Computed values

## CuSO₄ (space group P2₁/m, #11), two-dimensional structure, number of layers: 2
r2SCAN+D3(BJ) results
remark: not the ground state
mean distance to the nearest neighbour: 1.565 Å
height between the outermost atoms: 7.690 Å
mean spacing of the layers: 4.708 Å

## TaNb2W2Si10 (space group Fmmm), (010) surface, 8.0 Å film
r²SCAN results
mean distance to the nearest neighbour: 2.522 Å
distance between the film's outermost nuclei: 6.373 Å
shortest distance between two atoms: 2.507 Å

## AgCuAl₄(112̄0) surface (space group P3m1, #156), thickness t = 8.5 Å
r²SCAN results
mean distance to the nearest neighbour: 2.613 Å
distance between the film's outermost nuclei: 7.107 Å
shortest distance between two atoms: 2.397 Å

## MgCu₂SiSe₄(100) surface (space group I4̄2m, #121), thickness t = 8.5 Å
r²SCAN results
mean distance to the nearest neighbour: 2.311 Å
distance between the film's outermost nuclei: 8.651 Å
shortest distance between two atoms: 2.229 Å

## PtAgCu₂(100) surface (space group I4/mmm, #139), thickness t = 6.0 Å
r²SCAN results
mean distance to the nearest neighbour: 2.590 Å
distance between the film's outermost nuclei: 4.152 Å
shortest distance between two atoms: 2.552 Å

## ScVFe2 (space group P4/mmm), (110) surface, 6.2 Å film
r²SCAN results
remark: doubtful
mean distance to the nearest neighbour: 2.523 Å
distance between the film's outermost nuclei: 5.072 Å
shortest distance between two atoms: 2.454 Å

## Mg₈In₃(100) surface (space group C2/m, #12), thickness t = 4.8 Å
r²SCAN results
mean distance to the nearest neighbour: 2.990 Å
distance between the film's outermost nuclei: 3.384 Å
shortest distance between two atoms: 2.881 Å

## BaPdZnAl(112̄0) surface (space group R3m, #160), thickness t = 4.4 Å
r²SCAN results
mean distance to the nearest neighbour: 2.686 Å
distance between the film's outermost nuclei: 2.638 Å
shortest distance between two atoms: 2.431 Å

## ZrPd₅Ag₂(100) surface (space group I4/mmm, #139), thickness t = 4.0 Å
r²SCAN results
mean distance to the nearest neighbour: 2.682 Å
distance between the film's outermost nuclei: 2.162 Å
shortest distance between two atoms: 2.577 Å

## CoNi₄Cu(101) surface (space group P4/mmm, #123), thickness t = 4.8 Å
GGA-PBEsol results
mean distance to the nearest neighbour: 2.354 Å
distance between the film's outermost nuclei: 3.942 Å
shortest distance between two atoms: 2.282 Å

## V₅Ir₄Pt(110) surface (space group P4/mmm, #123), thickness t = 7.7 Å
r²SCAN results
mean distance to the nearest neighbour: 2.568 Å
distance between the film's outermost nuclei: 5.686 Å
shortest distance between two atoms: 2.478 Å

## Au₄AgSn, (010) slab, around 13 Å in thickness, indices relative to the ordered structure's axes, outermost Au exchanged for In
GGA-PBEsol results
mean distance to the nearest neighbour: 2.891 Å
height between the outermost atoms: 12.53 Å
distance from a replaced site to the nearest atom of the rest of the film: 3.060 Å